Simulation summary

CuMnTe4 (space group P2/m, monoclinic), (001) surface plane, terminated by half a plane of Cu, with Te beneath / r2SCAN+rVV10 / surface energy per unit area 0.5 J/m2
chalcopyrite MgSnAs2 (space group I-42d), (101) surface, ending in half a plane of As over Mg, As and Sn / r2SCAN+rVV10 / isotropic surface stress f (tensile positive) 1.9 N/m
Ba3Bi2(PO4)4 (space group C2/c, monoclinic), substitutional Pb on the Bi site, in the growth that favours it most / r2SCAN with HSE06 band edges / energy of formation for net charge +1 with the electron chemical potential at the VBM 0.13 eV / energy of formation for net charge -1 with the electron chemical potential at the VBM 2.35 eV
Zr(PO4)F (space group C2/c, monoclinic), substitutional Al on the Zr site / HSE06 (remark: further charges may be stable) / ε(0/−) − Ev 0.99 eV / Ec − ε(0/−) 5.14 eV
andalusite (Al2SiO5), substitutional Er on the Al site, site 4e at 0 0 0.24, in the growth that favours it most / r2SCAN with HSE06 band edges / energy of formation for net charge 0 with the electron chemical potential at the VBM 2.14 eV
baddeleyite (zirconia), substitutional La on the Zr site adjacent to substitutional La on the Zr site / HSE06 (remark: the host may rearrange around La_Zr–La_Zr(0)) / complex binding energy (neutral pair from neutral constituents, > 0 is attractive) 0.85 eV
La2ZnPdO6 (space group P2_1/c, monoclinic), antisite La on the Pd sublattice / r2SCAN with HSE06 band edges / unpaired-electron count n_unp at a net charge of +1 0.00 / unpaired-electron count n_unp at a net charge of 0 1 / unpaired-electron count n_unp at a net charge of -1 0.00
HfZrO4 (HZO) (space group Pc, monoclinic), substitutional Mg on the Hf site adjacent to substitutional Si on the Hf site, an ordered alloy / PBE0 (remark: the host may rearrange around Mg_Hf–Si_Hf(0)) / complex binding energy ((Mg_Hf–Si_Hf)× from Mg_Hf′ + Si_Hf•, > 0 is attractive) 1.78 eV
ZrS (zirconium monosulfide) (space group I4_1md, tetragonal), (103) surface plane, S-terminated, with ZrS beneath, from the bulk band edges / r²SCAN / E_vac − E_CBM 3.6 eV
niobium trisulfide-I (space group P-1, triclinic), (10-2) surface plane, S-terminated, with half a plane of S and S beneath, from the bulk band edges / HSE06 / ionization energy 5.3 eV
SbO2F (space group Cc, monoclinic), H interstitial / r2SCAN with HSE06 band edges (remark: further charges may be stable) / unpaired-electron count n_unp at a net charge of +1 0.00 / unpaired-electron count n_unp at a net charge of 0 1
BiSb3Te6 (space group R-3m), Bi vacancy / HSE06 / ε(0/−) − Ev 0.00 eV / Ec − ε(0/−) 0.52 eV / ε(−/2−) − Ev 0.00 eV / Ec − ε(−/2−) 0.52 eV / ε(2−/3−) − Ev 0.00 eV / Ec − ε(2−/3−) 0.52 eV
BaZnMo2O8 (space group P-3m1, trigonal), (10-12) surface plane, terminated by half a plane of O, with half a plane of O and MoO2 beneath / r²SCAN / surface energy per unit area 0.4 J/m2
K3Ta2AsS11 (space group Cc), (110) surface, ending in S over KAsS, from the bulk band edges / HSE06 / E_vac − E_CBM 3.2 eV
TlCrTe2 (space group P-3m1, trigonal), (10-11) surface plane, terminated by half a plane of Te, with half a plane of Cr, half a plane of Te and Tl beneath / r2SCAN+rVV10 / on-site magnetic moment μ of the outermost Cr atoms 3.31 μB
Rb2ZnH4 (space group Pnma, orthorhombic), interstitial Rb, in equilibrium with the phases into which the crystal would decompose / r2SCAN with HSE06 band edges (remark: further charges may be stable) / defect formation energy with EF halfway between the VBM and CBM 1.35 eV
SrSeO3 (strontium selenite) (space group P2_1/m, monoclinic), vacant O site, site 2e at 0.83 0.25 0.89, in the growth that favours it most / r2SCAN with HSE06 band edges (remark: further charges may be stable) / defect formation energy with EF halfway between the VBM and CBM 1.05 eV
InGaZnO4 (IGZO) (space group P2/m, monoclinic), vacant In site adjacent to the H interstitial, an ordered alloy / HSE06 (remark: shallow levels aren't counted) / min. stable charge state -2 e
smithsonite (zinc carbonate) (space group R-3c, rhombohedral), vacant O site / HSE06 / ε(−/2−) − Ev 5.55 eV / Ec − ε(−/2−) 0.28 eV
Al2AsP (space group P-4m2), interstitial H / HSE06 / ε(+/−) − Ev 1.20 eV / Ec − ε(+/−) 0.72 eV
Ca0.625Sr0.375V3O7 (space group Pnma, orthorhombic), substitutionally disordered alloy / HSE06 / computed VBM–CBM gap 3.8 eV
SnGeO3 (space group R-3) / r2SCAN+rVV10 / monolayer electron affinity χ 1.75 eV / vertical distance between the top and bottom atoms of a layer 4.41 angstrom / strain ε of the layer when freed from the bulk 0.0 % / bulk interlayer spacing 6.95 angstrom / d_min (interlayer, atom to atom) 3.82 angstrom
MgZn2Se3 (space group Cc, monoclinic), antisite Se on the Zn sublattice, site 4a at 0.0 0.42 0.0 / r2SCAN with HSE06 band edges / unpaired-electron count n_unp at a net charge of +2 0.00 / unpaired-electron count n_unp at a net charge of +1 1 / unpaired-electron count n_unp at a net charge of 0 0.00 / unpaired-electron count n_unp at a net charge of -1 1 / unpaired-electron count n_unp at a net charge of -2 0.00
CaBiCuS3 (space group P2_1/m, monoclinic), (001) surface plane, S-terminated, with S and Bi beneath, from the bulk band edges / HSE06 / ionization energy 5.4 eV
MoP (molybdenum phosphide) (space group I4_1md, tetragonal), (001) surface plane, P-terminated, with Mo beneath and, on the other side, Mo-terminated, with P beneath / r²SCAN / mean E_surf 2.00 J/m2 / isotropic part of the mean tensile surface stress -0.7 N/m
Ti2Ru3As2 (space group R3m, rhombohedral), (10-11) surface plane, terminated by half a plane of As, with Ti beneath, from the bulk band edges / r²SCAN / E_vac − E_CBM 3.1 eV
Cd4ZnS5 (space group R3m, rhombohedral), Cd–Zn antisite pair, charge: 0 / r²SCAN / formation energy of a close antisite pair -0.32 eV
beta-gallium oxide, substitutional C on the O site adjacent to substitutional Zn on the Ga site / HSE06 (remark: the host may rearrange around C_O–Zn_Ga(+5); C_O–Zn_Ga(+5) may not be converged; C_O(+5) may not be converged) / complex binding energy (Fermi level at the host's own trapped hole's level, > 0 is attractive) 3.83 eV
cubic Y2O3 (space group Ia-3), Si on Y's site next to Si on Y's site / PBE0 (remark: the host may rearrange around Si_Y–Si_Y(+4)) / complex binding energy ((Si_Y–Si_Y)•••• from Si_Y•• + Si_Y••, > 0 is attractive) 0.24 eV
TbAu2Si2 (space group I4/mmm, tetragonal), (103) surface plane, Au-terminated, with Si beneath / r²SCAN / isotropic surface stress f (tensile positive) 1.9 N/m
Ga2Al2As2O9 (space group Pbam), Ga on As's site / r2SCAN with HSE06 band edges (remark: further charges may be stable) / ε(0/−) − Ev 3.23 eV / Ec − ε(0/−) 1.77 eV / ε(−/2−) − Ev 4.14 eV / Ec − ε(−/2−) 0.86 eV
cubic perovskite strontium hafnate, (210) surface plane, terminated by half a plane of SrO, with HfO2 beneath / r²SCAN / surface energy per unit area 1.5 J/m2